Calculated properties

trigonal TlCoBiCl6 (11-20) surface (P312, No. 149), 6.7 Å thick | DFT-r2SCAN | electron affinity (EA): 4.75 eV
monoclinic RbSb2 (110) surface (C2/m, No. 12), 4.0 Å thick | DFT-HSE06 (remark: doubtful: the k-mesh, or the interpolation on it, may be too coarse) | electron affinity (EA): 3.27 eV
monoclinic NaH2I (P21/m, No. 11), sheet, 2-layer slab | DFT (LDA) | electron affinity (EA): 1.50 eV
GeSi2 (I41/amd), (110) surface, 8.3 Å film, hydrogen-capped | HISS | electron affinity (EA): 3.24 eV
PtO2 (Pa-3), (001) surface, 12.3 Å film | DFT-r2SCAN | electron affinity (EA): 6.55 eV
rhombohedral SnPS3 (R-3, No. 148), sheet, number of layers: 1 | r2SCAN+rVV10 | electron affinity (EA): 4.04 eV
CdClI (P21/m), sheet, 1 layer | r2SCAN+D3(BJ)+SOC | electron affinity (EA): 3.31 eV
hexagonal In2TeSe (P63mc, No. 186), sheet, number of layers: 1 | rev-vdW-DF2 (remark: doubtful) | electron affinity (EA): 4.78 eV
antiperovskite Sr3GeO (100) surface (Pnma, No. 62), 14.2 Å thick | DFT-r2SCAN | electron affinity (EA): 1.67 eV
hexagonal Ca3STe2 (10-10) surface (P63/mmc, No. 194), 7.3 Å thick | optPBE-vdW (remark: doubtful: the cells may differ in a second way, such as a distortion that only some of them made, so their differences needn't come from the stated change) | electron affinity (EA): 3.61 eV
La2AgP2O (C2/m), (110) surface, 4.0 Å film | r2SCAN+D3(BJ) | electron affinity (EA): 2.10 eV
orthorhombic In3As2Sb (110) surface (Cmc21, No. 36), 8.6 Å thick | DFT-HSE06 | electron affinity (EA): 3.71 eV
BaHfAs2 (R-3m), (11-20) surface, 8.0 Å film | r2SCAN+SOC | electron affinity (EA): 2.93 eV
tetragonal Cd4MnS4Se (100) surface (I-4, No. 82), 4.6 Å thick | DFT-PBEsol | electron affinity (EA): 4.88 eV
RbReO4 (I41/a), (001) surface, 16.2 Å film | AM05 | electron affinity (EA): 3.13 eV
trigonal CsKNaP (10-10) surface (P-3m1, No. 164), 9.0 Å thick | DFT (LDA) | electron affinity (EA): 1.04 eV
rhombohedral KLiTlSb (11-20) surface (R3m, No. 160), 7.1 Å thick | DFT-HSE06 | electron affinity (EA): 3.07 eV
tetragonal Fr4HfTe4 (110) surface (I-42m, No. 121), 5.5 Å thick | MS0 | electron affinity (EA): 1.68 eV
tetragonal Mg2AgAlS4 (100) surface (I-42m, No. 121), 8.5 Å thick | DFT-r2SCAN | electron affinity (EA): 4.53 eV
trigonal SrRuOsO6 (11-20) surface (P312, No. 149), 5.3 Å thick | DFT-PBEsol | electron affinity (EA): 3.71 eV
tetragonal strontium iron molybdenum oxide (100) surface (I4/m, No. 87), 5.5 Å thick | DFT-r2SCAN | electron affinity (EA): 2.78 eV
M-type yttrium orthotantalate (110) surface, 9.5 Å thick | DFT-r2SCAN | electron affinity (EA): 1.07 eV
orthorhombic Ca2PN3 (001) surface (Cmce, No. 64), 5.6 Å thick | DFT-r2SCAN | electron affinity (EA): 1.58 eV
orthorhombic Pb3Sn2Se5 (001) surface (Immm, No. 71), 10.7 Å thick | r2SCAN+rVV10 | electron affinity (EA): 4.77 eV